Calculated properties

## a 5-atom Nb cluster on Ta(110), lowest flat-lying form
r²SCAN+rVV10 results
shortest Nb-Nb distance within the cluster: 2.64 Å
shortest distance to a surface Ta atom: 2.59 Å
net Bader charge on the cluster: -0.35 e
net Hirshfeld spin moment on the cluster: 0.0 μB
adhesion energy against the free cluster frozen in this shape (positive if bound): 20.32 eV